Simulation summary

With PET-OMAD-S+D3(BJ) (machine-learned potential), we obtain for WMoS3Se (P3m1) (+1.6% biaxial strain in the (0001) plane) an average volume per atom of 17.4 A^3/atom.